crystal & space group & system & theory & remark & result \\
\hline
the gas-phase dissociation Cu(nacnac)(CNMe) → Cu(nacnac) + CNMe & - & CNMe: methyl isocyanide, nacnac: N,N'-dimethyl-2,4-pentanediiminato & PBE0-D3(BJ)//ωB97X-D3(BJ) & not checked against measurements & ΔE_diss(0 K) 1.55 eV \\
CuZn & Pm-3m & in tension along [100], other stresses relaxed & r2SCAN & not checked against measurements; so low a stress is rough, and there may be a later peak & engineering strain corresponding to the ideal tensile strength 3.8 % \\
N_O point defect close to the interface of amorphous Al2O3 on amorphous InGa3Zn2O8 & - & 0.2 Å into the amorphous InGa3Zn2O8 from interface 1, at a site bonded to 1 Al + 1 Ga + 1 Zn & r2SCAN & one site in one model; not converged with the cell's size; the same calculation in HSE06 missed its lab check & effective Hubbard correlation energy U of the defect at charge 0 0.70 eV \\
gas-phase formation of WH2Br3 and HBr from WHBr4 and H2 by protonolysis & - & - & PBE0-D3(BJ)//ωB97X-D3(BJ) (ωB97X-V for some structures) & the same calculation in ωB97M-V missed its lab check on activation energies; strong spin-orbit coupling is left out & enthalpic barrier at 298 K from infinitely separated reactants along the doublet reaction path 73.9 kJ mol⁻¹ \\
MgZn7Se8 & F-43m, cubic & La at the Zn position, an ordered alloy, on the 4b site with 4 Se neighbours at a mean 2.47 Å & HSE06 + a hydrogenic model with r2SCAN's band mass & less sure for a partly filled d or f shell; the host's gap may be too narrow; this method missed its lab check & trap level Et − Ev (+/0) 2.47 eV; trap depth Ec − Et (+/0) 0.02 eV \\
CF3 precursor or reactant on an unpassivated monoclinic ZrO2(-111) surface & - & coverage 0.75 per nm², intact & r2SCAN+rVV10 & at best metastable, as a reacted form is lower in r2SCAN+rVV10 & surface distortion energy 2.63 eV; adsorbate distortion energy 0.36 eV; interaction energy (E_int) of the distorted fragments, adsorbate and surface -4.56 eV; Ec^nl contribution to E_ads -0.26 eV; ΔZPE_ads 0.07 eV; ω_max of the adsorbate (harmonic) 1366 cm-1 \\
gaseous MnCp(CO)(NH3) & - & name: ammine(carbonyl)(cyclopentadienyl)manganese & binary-encounter-Bethe (BEB) theory on Hartree-Fock orbitals with an ωB97M-V threshold & not checked against measurements; a ground state's spin is unsure & electron-impact ionization rate constant (Maxwellian EEDF, Te = 2 eV) 1.3e-15 m³/s; electron-impact ionization rate constant (Maxwellian EEDF, Te = 3 eV) 6.7e-15 m³/s; electron-impact ionization rate constant (Maxwellian EEDF, Te = 5 eV) 3.2e-14 m³/s; electron-impact ionization rate constant (Maxwellian EEDF, Te = 10 eV) 1.4e-13 m³/s \\
thermal ALD of Co on Co(0001) from CoCp(CO)2, then chd & - & doses: 10 Pa for 2 s then 100 Pa for 10 s, with 5 s purges, chd: 1,3-cyclohexadiene & a mean-field microkinetic model on rev-vdW-DF2 (worse than guessing on published processes) & this model missed its lab check; may miss an oxide, with no Hubbard U; the model has no sink for the precursor's carbon, so any that stays limits growth; saturation is unsure, as dense layers rebuild the surface; self-limited growth, with solid C favoured & net per-cycle Co growth at 100 °C 0.44 atoms/nm² \\